amorphous In-Ga-Zn-O (In:Ga:Zn = 1:4:1), Zn atom (neighbours O at 1.96, 1.99, 2.04 and 2.04 Å; nearest metal Ga at 2.66 Å; 2.51 Å from the defect) at interstitial H (charge +1; as a hydroxyl; nearest metals Ga at 2.3 Å, Ga at 2.4 Å, Zn at 2.5 Å, Zn at 2.6 Å and Ga at 3.1 Å) by r²SCAN (remark: such values missed their lab check; a learned potential made the glass) → quadrupole coupling C_Q of ⁶⁷Zn -9.9 MHz, field-gradient asymmetry η 0.61
amorphous Ga-Zn oxide (Ga:Zn = 1:5), Zn atom (bonded to 4 O; 2.97 Å from the defect) at interstitial H (charge -1; as H on metal; nearest metals Zn at 1.6 Å, Zn at 1.7 Å, Zn at 2.7 Å, Zn at 2.9 Å and Zn at 3.0 Å) by r²SCAN (remark: such values missed their lab check; a learned potential made the glass; usually not the lowest form at this charge; includes a lasting rearrangement of the glass) → quadrupole coupling C_Q of ⁶⁷Zn -15.8 MHz, field-gradient asymmetry η 0.88
amorphous Ga-Zn-O with Ga:Zn = 1:2, Zn atom (bonded to 4 O and 1 H; to 4 O without the defect; 1.78 Å from the defect) at an O vacancy holding one H (charge +1; as H on metal; the missing O was bonded to 4 Zn; nearest metals Zn at 1.7 Å, Zn at 2.0 Å, Zn at 2.2 Å, Zn at 2.7 Å and Zn at 3.2 Å) by HSE06 on r2SCAN geometries (remark: such values missed their lab check; a learned potential made the glass) → quadrupole coupling C_Q of ⁶⁷Zn 19.1 MHz
amorphous In-Ga-Zn-O (In:Ga:Zn = 1:3:6), Zn atom (bonded to 4 O; 3.63 Å from the defect) at an O vacancy holding one H (charge +1; as H on metal; the missing O was bonded to 4 Zn; nearest metals Zn at 2.0 Å, Zn at 2.0 Å, Zn at 2.9 Å, Zn at 2.9 Å and Zn at 3.3 Å) by HSE06 on r2SCAN geometries (remark: such values missed their lab check; a learned potential made the glass) → quadrupole coupling C_Q of ⁶⁷Zn -25.4 MHz
amorphous InGaZnO4 generated with a cooling rate of 3 K/ps, Zn atom (bonded to 4 O; to 5 O without the defect; 2.64 Å from the defect) at an O vacancy (charge +2; the missing O was bonded to 2 In and 1 Ga; nearest metals Ga at 2.3 Å, In at 2.5 Å, Zn at 2.6 Å, In at 2.9 Å and Zn at 3.2 Å) by r²SCAN (remark: such values missed their lab check; a learned potential made the glass; includes a lasting rearrangement of the glass) → quadrupole coupling C_Q of ⁶⁷Zn 35.9 MHz, field-gradient asymmetry η 0.33
amorphous In-Ga-Zn oxide (In:Ga:Zn = 3:1:1), Zn atom (bonded to 5 O at 1.94 to 2.15 Å), defect-free, quenched sample 8 by HSE06 on r2SCAN geometries (remark: such values missed their lab check; a learned potential made the glass) → quadrupole coupling C_Q of ⁶⁷Zn 17.0 MHz
amorphous In-Ga-Zn-O (In:Ga:Zn = 5:1:6), Zn atom (bonded to 4 O; 3.23 Å from the defect) at interstitial H (charge -1; as H on metal; nearest metals Zn at 1.6 Å, In at 2.0 Å, Zn at 2.4 Å, Zn at 2.6 Å and Zn at 3.2 Å) by r²SCAN (remark: such values missed their lab check; a learned potential made the glass; usually not the lowest form at this charge; includes a lasting rearrangement of the glass) → quadrupole coupling C_Q of ⁶⁷Zn 22.3 MHz, field-gradient asymmetry η 0.59
amorphous In-Ga-Zn-O (In:Ga:Zn = 2:1:2), Zn atom (bonded to 5 O; to 4 O without the defect; 3.31 Å from the defect) at an O vacancy with one H 3.2 Å away (charge -1; as H on metal; the missing O was bonded to 1 In, 1 Ga and 2 Zn; the metals nearest to the vacant site are Ga at 1.5 Å, In at 1.9 Å, Zn at 2.2 Å, In at 3.0 Å and In at 3.6 Å) by HSE06 on r2SCAN geometries (remark: such values missed their lab check; a learned potential made the glass; metals trap two of the electrons, and in HSE06 such forms are almost never as stable as charge +1; the sign means little, as η is near 1) → quadrupole coupling C_Q of ⁶⁷Zn -5.8 MHz
amorphous In-Zn-O with In:Zn = 2:1, Zn atom (bonded to 5 O at 1.93 to 2.34 Å), defect-free, quenched sample 6 by HSE06 on r2SCAN geometries (remark: such values missed their lab check; a learned potential made the glass) → quadrupole coupling C_Q of ⁶⁷Zn -20.7 MHz
amorphous In-Ga-Zn-O (In:Ga:Zn = 5:1:3), Zn atom (neighbours O at 2.08, 2.09, 2.13, 2.27 and 2.33 Å; H at 1.73 Å; nearest metal In at 2.88 Å; 1.73 Å from the defect) at two interstitial H from a split H2 (charge 0; as one H on metal and a hydroxyl; the metals nearest to either H are Zn at 1.7 Å, Zn at 2.0 Å, In at 2.5 Å, In at 2.6 Å and In at 2.6 Å) by r²SCAN (remark: such values missed their lab check; a learned potential made the glass) → quadrupole coupling C_Q of ⁶⁷Zn -12.2 MHz, field-gradient asymmetry η 0.29
amorphous Ga-Zn-O with Ga:Zn = 1:1, Zn atom (bonded to 4 O; 2.36 Å from the defect) at interstitial H (charge -1; as a hydroxyl; nearest metals Zn at 2.4 Å, Zn at 2.4 Å, Zn at 2.6 Å, Zn at 2.7 Å and Zn at 3.2 Å) by HSE06 on r2SCAN geometries (remark: such values missed their lab check; a learned potential made the glass; metals trap two of the electrons; includes a lasting rearrangement of the glass) → quadrupole coupling C_Q of ⁶⁷Zn 39.6 MHz
amorphous In-Ga-Zn oxide (In:Ga:Zn = 2:3:1), Zn atom (bonded to 5 O at 2.01 to 2.19 Å), defect-free, quenched sample 3 by HSE06 on r2SCAN geometries (remark: such values missed their lab check; a learned potential made the glass) → quadrupole coupling C_Q of ⁶⁷Zn -9.4 MHz
amorphous In-Ga-Zn-O (In:Ga:Zn = 1:2:1), Zn atom (bonded to 4 O; 3.77 Å from the defect) at interstitial H (charge -1; as H on metal; nearest metals In at 1.7 Å, Ga at 1.8 Å, Ga at 2.5 Å, Zn at 3.1 Å and Ga at 3.4 Å) by r²SCAN (remark: such values missed their lab check; a learned potential made the glass; usually not the lowest form at this charge; includes a lasting rearrangement of the glass) → quadrupole coupling C_Q of ⁶⁷Zn 25.2 MHz, field-gradient asymmetry η 0.58
amorphous Ga-Zn-O with Ga:Zn = 2:1, Zn atom (bonded to 4 O; 3.98 Å from the defect) at interstitial H (charge -1; as a hydroxyl; nearest metals Ga at 2.4 Å, Zn at 2.5 Å, Ga at 2.7 Å, Zn at 2.8 Å and Ga at 2.9 Å) by r²SCAN (remark: such values missed their lab check; a learned potential made the glass; metals trap two of the electrons; includes a lasting rearrangement of the glass; the sign means little, as η is near 1) → quadrupole coupling C_Q of ⁶⁷Zn -15.1 MHz, field-gradient asymmetry η 0.97
amorphous In-Zn-O with In:Zn = 1:2, Zn atom (bonded to 4 O; to 5 O without the defect; 3.73 Å from the defect) at an O vacancy (charge 0; the missing O was bonded to 3 In and 2 Zn; nearest metals Zn at 1.6 Å, In at 1.9 Å, In at 2.4 Å, Zn at 2.4 Å and In at 2.7 Å) by HSE06 on r2SCAN geometries (remark: such values missed their lab check; a learned potential made the glass; includes a lasting rearrangement of the glass) → quadrupole coupling C_Q of ⁶⁷Zn 15.7 MHz
amorphous In-Ga-Zn-O (In:Ga:Zn = 2:1:3), Zn atom (neighbours O at 1.92, 1.96 and 1.99 Å; H at 1.65 Å; nearest metal Zn at 2.59 Å; 1.65 Å from the defect) at interstitial H (charge -1; as H on metal; nearest metals Zn at 1.6 Å, Zn at 1.7 Å, Ga at 2.5 Å, Zn at 2.5 Å and Ga at 3.0 Å) by LAK on r2SCAN geometries (remark: such values missed their lab check; a learned potential made the glass; usually not the lowest form at this charge) → quadrupole coupling C_Q of ⁶⁷Zn 18.7 MHz, field-gradient asymmetry η 0.42
amorphous In-Zn-O with In:Zn = 1:3, Zn atom (bonded to 5 O; to 4 O without the defect; 3.71 Å from the defect) at an O vacancy with one H 3.0 Å away (charge -1; as H on metal; the missing O was bonded to 1 In and 3 Zn; the metals nearest to the vacant site are Zn at 1.4 Å, Zn at 1.5 Å, In at 2.1 Å, Zn at 2.5 Å and Zn at 3.2 Å) by HSE06 on r2SCAN geometries (remark: such values missed their lab check; a learned potential made the glass; it may ionize in a larger cell; metals trap two of the electrons, and in HSE06 such forms are almost never as stable as charge +1) → quadrupole coupling C_Q of ⁶⁷Zn -18.6 MHz
amorphous In-Ga-Zn-O (In:Ga:Zn = 4:2:3), Zn atom (bonded to 4 O; to 5 O without the defect; 2.27 Å from the defect) at an O vacancy holding one H (charge -1; as H on metal; the missing O was bonded to 2 In and 2 Zn; nearest metals In at 1.7 Å, In at 2.1 Å, Zn at 2.3 Å, Zn at 2.3 Å and In at 3.2 Å) by HSE06 on r2SCAN geometries (remark: such values missed their lab check; a learned potential made the glass; metals trap two of the electrons, and in HSE06 such forms are almost never as stable as charge +1) → quadrupole coupling C_Q of ⁶⁷Zn 18.8 MHz
amorphous In-Ga-Zn-O (In:Ga:Zn = 1:1:4), Zn atom (bonded to 3 O; to 4 O without the defect; 1.58 Å from the defect) at an O vacancy (charge 0; the missing O was bonded to 1 In and 3 Zn; nearest metals Zn at 1.5 Å, Zn at 1.6 Å, Zn at 1.6 Å, In at 2.4 Å and Zn at 3.6 Å) by LAK on r2SCAN geometries (remark: such values missed their lab check; a learned potential made the glass) → quadrupole coupling C_Q of ⁶⁷Zn -16.9 MHz
amorphous In-Ga-Zn-O (In:Ga:Zn = 1:3:2), Zn atom (bonded to 4 O; 3.81 Å from the defect) (the lower in coupling of 2 such) at an O vacancy (charge 0; the missing O was bonded to 2 Ga and 1 Zn; nearest metals Ga at 1.5 Å, Ga at 1.6 Å, Zn at 1.9 Å, Ga at 3.5 Å and Zn at 3.5 Å) by LAK on r2SCAN geometries (remark: such values missed their lab check; a learned potential made the glass) → quadrupole coupling C_Q of ⁶⁷Zn -27.1 MHz
amorphous In-Ga-Zn-O (In:Ga:Zn = 3:2:1), Zn atom (bonded to 4 O and 1 H; to 4 O without the defect; 1.77 Å from the defect) at an O vacancy holding one H (charge -1; as H on metal; the missing O was bonded to 1 In, 1 Ga and 2 Zn; nearest metals Ga at 1.8 Å, Zn at 2.1 Å, In at 2.4 Å, Zn at 2.7 Å and Ga at 3.2 Å) by HSE06 on r2SCAN geometries (remark: such values missed their lab check; a learned potential made the glass; it may ionize in a larger cell; metals trap two of the electrons, and in HSE06 such forms are almost never as stable as charge +1) → quadrupole coupling C_Q of ⁶⁷Zn -19.7 MHz
amorphous In-Ga-Zn-O (In:Ga:Zn = 1:1:2), Zn atom (bonded to 4 O; 3.44 Å from the defect) at an O vacancy holding two H (charge 0; as two H on metals; the missing O was bonded to 2 In and 2 Zn; nearest metals Zn at 1.8 Å, In at 2.2 Å, In at 2.4 Å, Zn at 2.6 Å and Ga at 3.3 Å) by r²SCAN (remark: such values missed their lab check; a learned potential made the glass) → quadrupole coupling C_Q of ⁶⁷Zn 42.2 MHz, field-gradient asymmetry η 0.16
amorphous In-Zn-O with In:Zn = 1:1, Zn atom (bonded to 4 O at 1.92 to 2.03 Å) (the highest in coupling of 3 such), defect-free, quenched sample 7 by HSE06 on r2SCAN geometries (remark: such values missed their lab check; a learned potential made the glass) → quadrupole coupling C_Q of ⁶⁷Zn 21.0 MHz